Calculated properties

Ga1 Sb1 Sr1 (010) surface [No. 62], 9.7 Å thick layer / DFT (PBEsol) (remark: doubtful: the gap is so narrow that the bands may be crossed or inverted) / calculated minimum direct band gap: 0.052 eV
Ag2Zn2TeO6 [C2/m], (010) surface, 9.2 Å film / mBEEF / calculated minimum direct band gap: 1.352 eV
wurtzite cadmium monoxide (11-20) surface [No. 186], 5.4 Å thick layer / HSEsol / calculated minimum direct band gap: 2.075 eV; vs experiment: bulk CdO (cubic, Fm-3m): smallest direct gap 2.27 eV
chalcopyrite zinc tin nitride (110) surface, 5.0 Å thick layer / HSE06 hybrid DFT / calculated minimum direct band gap: 1.541 eV
Ba1 Ga1 Li1 P2 [No. 12] / HISS+SOC / calculated minimum direct band gap: 1.693 eV / reciprocal of the direction-averaged inverse hole effective mass: 0.351 m₀
Bi2 O2 S3 Sr2 (010) surface [No. 12], 7.9 Å thick layer / r2SCAN meta-GGA / calculated minimum direct band gap: 2.373 eV
TiSnS3Se [Imm2], (110) surface, 10.1 Å film / HSE06 hybrid DFT / calculated minimum direct band gap: 1.359 eV
Br6 Hg1 Rb1 Sc1 (11-20) surface [No. 149], 7.1 Å thick layer / HSEsol / calculated minimum direct band gap: 3.833 eV
Br4 In1 O1 Ta1 [No. 5], sheet, 1-layer / DFT (PBEsol) / calculated minimum direct band gap: 1.483 eV
Ca2 Sn1 Te3 [No. 164] / GW (G₀W₀@r²SCAN) / calculated minimum direct band gap: 1.902 eV
Cl1 Sb1 Te1 [No. 156] / rVV10 / calculated minimum direct band gap: 0.731 eV
Pb2CdI6 [P-31m], sheet, 1 layer / TASK / calculated minimum direct band gap: 3.797 eV
ordered Bi2S2.5Se0.5 (010) surface [No. 12], 4.0 Å thick layer / PBEsol+D3 / calculated minimum direct band gap: 1.220 eV
Pt3 Se4 Te2 [No. 8], sheet, 1-layer / r²SCAN+D3(BJ) / calculated minimum direct band gap: 1.240 eV
LuPO4 (lutetium(III) phosphate) [No. 88], (001) surface, 5.5 Å thick layer / WC / calculated minimum direct band gap: 4.813 eV; vs experiment: bulk LuPO4 (I41/amd): band gap 8.27 eV (approximate)
Na2LiRhH6 [Fm-3m] / GW (G₀W₀@r²SCAN) / calculated minimum direct band gap: 4.863 eV